First-principles data

According to DD-PBE0 on HSE06 geometries, a tungsten-for-hafnium substitution (WHf) in polar orthorhombic HfO2 in Pca21, no. 29 (charge -1, spin 3/2, about C1 symmetry, nucleus: Hf with 7 O at 2.05 to 2.22 Å, 3.4 Å from the atom with the most spin) (remark: hardly checked against measurements for such a metal; the electron may be partly the host's own; the isotropic part lacks core polarization) has an A_iso(¹⁷⁷Hf) of 9.17 MHz and a ¹⁷⁷Hf anisotropic hyperfine parameter b (A∥ = a + 2b) of -0.22 MHz.